Calculated properties

Ba3SnCl2, (010)-oriented film, roughly 10 angstroms thick, using the ordered phase's crystallographic axes, outermost barium atoms replaced by calcium by PBEsol -> conduction band minimum below the vacuum level 3.0 eV
HgTeSe2, antimony atom occupying a selenium lattice site (Sb_Se) in a sheet, 1 out of 24 by HSE12 (remark: doubtful) -> conduction band minimum below the vacuum level 5.5 eV
Cd2Zn3S2Te3 [R3m], (11-20) surface, 4.2 Å film by vdW-DF-cx -> conduction band minimum below the vacuum level 3.1 eV
(1 0 0)-oriented ordered Cd0.2Zn0.8S0.4Se0.6 surface [Imm2], 7.9 Å thick film by optPBE-vdW -> conduction band minimum below the vacuum level 4.2 eV
(0 1 0)-oriented Si3Ge2Sn surface [Cm], H-passivated thin film, t = 8.0 Å by PBEsol -> conduction band minimum below the vacuum level 3.5 eV
(1 0 0)-oriented Zn2CdO3 surface [Cmc21], 10.1 Å thick film by PBEsol -> conduction band minimum below the vacuum level 5.5 eV
CdHg4S5 [Cm], (010) surface, 6.2 Å film by HSE06 -> conduction band minimum below the vacuum level 4.3 eV
VOF2 (vanadium oxydifluoride) [Imm2], atomically thin sheet, 1L by r²SCAN+D3(BJ) -> conduction band minimum below the vacuum level 6.1 eV
NaAlP2Se6 [C2], atomically thin sheet, 1L by rVV10 -> conduction band minimum below the vacuum level 4.2 eV
CsHS (cesium hydrosulfide) [I4/m], (1 0 1) facet, 12.0 Å thick film by HSE06 -> conduction band minimum below the vacuum level 1.0 eV
Ba2SbSnP [P21/m], (100) surface, 14.7 Å film by PBEsol -> conduction band minimum below the vacuum level 2.8 eV
(1 0 0)-oriented PbB2Se4 surface [I422], 3.7 Å thick film by HSE06 -> conduction band minimum below the vacuum level 4.3 eV
(0 1 0)-oriented Ga4BNP4 surface [Cm], 7.2 Å thick film by r²SCAN+D3(BJ)-ATM -> conduction band minimum below the vacuum level 4.0 eV
(1 0 0)-oriented MgPb4Se5 surface [C2/m], 12.2 Å thick film by optPBE-vdW -> conduction band minimum below the vacuum level 3.6 eV
CsIO3 (cesium iodate) [Pmn21], (1 0 0) facet, 13.1 Å thick film by LDA -> conduction band minimum below the vacuum level 2.8 eV
HfMo2O8 (hafnium molybdate), neutral vacant oxygen site (Va_O) (2-fold site) in a sheet, 33-atom supercell by HSE12 (remark: doubtful) -> conduction band minimum below the vacuum level 4.9 eV
SrZnO2 (strontium zinc oxide) [Pnma], (1 0 0) facet, 5.8 Å thick film by BEEF-vdW (remark: doubtful: the cells may differ in a second way, such as a distortion that only some of them made, so their differences needn't come from the stated change) -> conduction band minimum below the vacuum level 3.9 eV
V2O3 (vanadium sesquioxide) [R-3], (11-20) facet, 7.2 Å thick film by PBEsol -> conduction band minimum below the vacuum level 4.3 eV
(11-20)-oriented ordered Sr0.5Ca0.5CuP surface [P-3m1], 6.0 Å thick film by r²SCAN+rVV10 -> conduction band minimum below the vacuum level 3.3 eV
(1 0 1)-oriented rutile tin dioxide surface [P42/mnm], 10.7 Å thick film by r²SCAN+SOC -> conduction band minimum below the vacuum level 6.2 eV [measured: SnO2 (P42/mnm): electron affinity 4.3 eV]
(1 0 0)-oriented KGaPo2 surface [I4/mcm], 8.7 Å thick film by r²SCAN -> conduction band minimum below the vacuum level 3.7 eV
(1 1 0)-oriented Bi2Si2O7 surface [C2/m], 11.1 Å thick film by r²SCAN -> conduction band minimum below the vacuum level 3.2 eV
TlBr (thallium bromide) [P63/mmc], (10-10) facet, 11.6 Å thick film by TASK -> conduction band minimum below the vacuum level 1.0 eV
MgZrO3 (magnesium zirconate) [R-3], (0001) facet, 9.4 Å thick film by r²SCAN+D3(BJ)-ATM -> conduction band minimum below the vacuum level 1.0 eV
MgCdSSe [Cm], (010) surface, 10.4 Å film by HISS -> conduction band minimum below the vacuum level 3.5 eV
WMo2S5Te [Cm], atomically thin sheet, 1L by MGGAC (remark: doubtful) -> conduction band minimum below the vacuum level 4.0 eV
(0 1 0)-oriented CuGe2P3 surface [Cc], 11.3 Å thick film by HSEsol -> conduction band minimum below the vacuum level 4.8 eV
(1 1 0)-oriented SrMg2Bi2 surface [C2/m], 9.0 Å thick film by v2-sregTM -> conduction band minimum below the vacuum level 3.6 eV
(1 0 0)-oriented Cs2TlSb surface [Imm2], 9.2 Å thick film by HSE06 -> conduction band minimum below the vacuum level 0.9 eV
(10-11)-oriented RbBS2 surface [R-3c], 11.2 Å thick film by MS1 -> conduction band minimum below the vacuum level 2.2 eV
(0 1 0)-oriented CuCdAlS3 surface [Cm], 3.8 Å thick film by PBEsol -> conduction band minimum below the vacuum level 3.7 eV
RbMgBi [P4/nmm], (100) surface, 9.9 Å film by HISS -> conduction band minimum below the vacuum level 2.5 eV